| Formula | Space group | Case | Theory | Remark | Result |
|---|---|---|---|---|---|
| PtLaCa | F-43m, #216 | neutral missing Ca atom (V_Ca), under calcium-rich conditions | DFT (r2SCAN) | - | ΔE_f without atomic relaxation 1.53 eV; Δμ_tot 0.0 μ_B |
| WLu6O12 | R-3, #148 | neutral missing Lu atom (V_Lu), under lutetium-rich conditions | DFT (r2SCAN) | - | ΔE_f without atomic relaxation 15.13 eV; Δμ_tot 1 μ_B |
| Y3RuAl3Sn2 | P-62m | neutral Y vacancy, Y-rich | DFT (r2SCAN) | - | ΔE_f without atomic relaxation 3.80 eV; Δμ_tot 0.0 μ_B |
| rhombohedral Bi2Se3 | R-3m | neutral Se vacancy, site 6c at 0 0 0.21, Se-rich | r2SCAN+rVV10 | - | ΔE_f without atomic relaxation 2.03 eV; Δμ_tot 0.0 μ_B |
| Ti4SiC2 | Cmcm, #63 | neutral missing Ti atom (V_Ti), Wyckoff position 4c at (0, 0.42, 0.25), Ti-rich limit | DFT (r2SCAN) | - | ΔE_f without atomic relaxation 4.29 eV |
| thiospinel CoRh2S4 | Fd-3m | neutral S vacancy, S-rich | DFT (r2SCAN) | - | ΔE_f without atomic relaxation 3.20 eV; Δμ_tot 0.0 μ_B |
| B2 RuV | Pm-3m, #221 | neutral missing Ru atom (Va_Ru), under ruthenium-rich conditions | DFT (r2SCAN) | - | ΔE_f without atomic relaxation 2.30 eV; Δμ_tot -1.2 μ_B |
| AlCoSi | P21/m, #11 | neutral missing Si atom (V_Si), under silicon-rich conditions | DFT (r2SCAN) | ends as Co on Si's site beside a vacancy of Co | ΔE_f without atomic relaxation 2.65 eV; Δμ_tot 0.0 μ_B |
| Sr3In11 | Immm | neutral In vacancy, site 4h at 0 0.2 0.5, In-rich | DFT (r2SCAN) | - | ΔE_f without atomic relaxation 0.60 eV |
| Fe5SiB2 | I4/mcm, #140 | neutral missing B atom (V_B), under boron-rich conditions | DFT (r2SCAN) | - | ΔE_f without atomic relaxation 1.28 eV; Δμ_tot 0.3 μ_B |
| Sr3As2 | Pnma | neutral As vacancy, site 4c at 0.15 0.25 0.3, As-rich | r2SCAN+rVV10 | - | ΔE_f without atomic relaxation 4.16 eV; Δμ_tot 1 μ_B |
| C10H14Cl4CoN4 | C2/c, #15 | neutral missing C atom (V_C), Wyckoff position 8f (0.01, 0.33, 0.39), in the C-rich limit | r2SCAN+rVV10 | - | ΔE_f without atomic relaxation 8.42 eV; Δμ_tot 0.0 μ_B |
| stannite SnZnAg2S4 | - | neutral missing Ag atom (V_Ag), under silver-rich conditions | DFT (r2SCAN) | - | ΔE_f without atomic relaxation 1.07 eV |
| LaS2 | Pnma, #62 | neutral missing S atom (V_S), Wyckoff position 4c at (0.1, 0.25, 0.66), S-rich limit | DFT (r2SCAN) | - | ΔE_f without atomic relaxation 1.41 eV; Δμ_tot 0.0 μ_B |
| CrK2O4 | Pnma, #62 | neutral missing K atom (V_K), Wyckoff position 4c at (0.34, 0.25, 0.92), K-rich limit | DFT (r2SCAN) | - | ΔE_f without atomic relaxation 5.76 eV; Δμ_tot 0.9 μ_B |
| L12 Fe3Pt | Pm-3m | neutral Pt vacancy, Pt-rich | DFT (r2SCAN) | - | ΔE_f without atomic relaxation 3.24 eV; Δμ_tot -0.2 μ_B |
| Al4NiYGe2 | R-3m, #166 | neutral missing Y atom (V_Y), under yttrium-rich conditions | DFT (r2SCAN) | - | ΔE_f without atomic relaxation 4.27 eV; Δμ_tot 0.0 μ_B |
| columbite-type V2MgO6 | - | neutral missing O atom (Va_O), Wyckoff 8d, x = 0.25, y = 0.36, z = 0.4, oxygen-rich growth | DFT (r2SCAN) | - | ΔE_f without atomic relaxation 4.72 eV; Δμ_tot 2 μ_B |
| four-layer hexagonal RuBaO3 | - | neutral missing O atom (V_O), Wyckoff site 6h, x = 0.82, y = 0.64, z = 0.25, oxygen-rich growth | DFT (r2SCAN) | - | ΔE_f without atomic relaxation 3.62 eV; Δμ_tot 0.0 μ_B |
| Ba4KSb3O | I4/mcm, #140 | neutral missing Sb atom (V_Sb), Wyckoff site 8h, x = 0.38, y = 0.88, z = 0, antimony-rich growth | r2SCAN+rVV10 | - | ΔE_f without atomic relaxation 2.65 eV |
| TiLu2O5 | Pnma, #62 | neutral missing O atom (V_O), Wyckoff position 4c at (0.26, 0.25, 0.39), O-rich limit | DFT (r2SCAN) | - | ΔE_f without atomic relaxation 6.02 eV; Δμ_tot 0.0 μ_B |
| InAgSeS | Cc, #9 | neutral missing Ag atom (V_Ag), under silver-rich conditions | r2SCAN+rVV10 | - | ΔE_f without atomic relaxation 1.14 eV |
| AlCu2Sc3 | P4/mmm, #123 | neutral missing Al atom (V_Al), under aluminum-rich conditions | DFT (r2SCAN) | - | ΔE_f without atomic relaxation 2.25 eV; Δμ_tot 0.0 μ_B |
| HfLa6O12 | R-3, #148 | neutral missing Hf atom (V_Hf), under hafnium-rich conditions | DFT (r2SCAN) | - | ΔE_f without atomic relaxation 18.31 eV |